Calculated properties

| Formula | Space group | Case | Functional | Remark | Result |
|---|---|---|---|---|---|
| 4H-SiC | - | substitutional Cu on the Si site, 4H polytype, charge -2, spin 1/2, on the hexagonal site of Si, about Cs symmetry, nucleus: Cu with 4 C at 2.01 to 2.05 Å, part of the defect and with the most spin | PBEsol on HSE06 geometries | not checked against measurements | e²Qq/h for ⁶³Cu 57.3 MHz |
| monoclinic HfO2 | P21/c | substitutional Cu on the Hf site, charge 0, spin 1/2, about C1 symmetry, nucleus: Cu with 4 O at 1.81 to 1.89 Å, part of the defect, 3.06 Å from the atom with the most spin | r2SCAN on HSE06 geometries | not checked against measurements; a lower, rearranged state exists | e²Qq/h for ⁶³Cu 82.0 MHz |
| alpha-quartz SiO2 | P3221 | substitutional Cu on the Si site, charge -1, spin 1, about C2 symmetry, nucleus: Cu with 4 O at 1.81 to 1.82 Å, part of the defect and with the most spin | hybrid DFT (HSE06) | not checked against measurements | e²Qq/h for ⁶³Cu -62.3 MHz; EFG asymmetry (V_xx − V_yy)/V_zz 0.57 |
| anatase TiO2 | I41/amd | substitutional Cu on the Ti site, charge -2, spin 1/2, about C2v symmetry, nucleus: Cu with 6 O at 1.95 to 2.32 Å, part of the defect and with the most spin | r2SCAN on HSE06 geometries | not checked against measurements | e²Qq/h for ⁶³Cu 106 MHz |